Simulation summary

Q: What does PBEsol give for GaN: GaN with 2 Mg, 1 O and 2 H added, and 2 Ga and 1 N removed, in charge state −1, structure 2e3714?
A: The E − E$_{initial}$ is -2.25 eV.

Q: What does r2SCAN give for Si: the Si(001) surface with 3 F added, structure 4ed240?
A: The E − E$_{initial}$ is -1.38 eV.

Task: estimate the PBEsol result for Al2O3: α-Al2O3 with 1 O and 4 H added, in charge state +2, structure c4b865.
Answer: E − E$_{initial}$ -1.25 eV

Q: What does PBEsol give for SiO2: α-quartz with 1 N and 2 H added, and 1 O removed, structure aefba1?
A: The E − E$_{initial}$ is -0.62 eV.

Task: estimate the PBEsol result for HfO2: monoclinic HfO2 with 2 N and 1 Si added, and 1 Hf and 1 O removed, structure 8faf3f.
Answer: E − E$_{initial}$ -0.87 eV

Q: What does r2SCAN give for InSe: monolayer InSe with 1 F and 2 O added, structure 2264e0?
A: The E − E$_{initial}$ is -5.50 eV.

Q: What does r2SCAN give for SiC: 4H-SiC with 2 Cl and 1 H added, in charge state +2, structure 711f65?
A: The E − E$_{initial}$ is -1.45 eV.

Q: What does r2SCAN give for Ru: the Ru(0001) surface with 3 N and 2 H added, structure 706f58?
A: The E − E$_{initial}$ is -1.45 eV.

Task: estimate the r2SCAN result for InP: the InP(110) surface with 2 O, 1 Si and 2 H added, structure e77960.
Answer: E − E$_{initial}$ -3.96 eV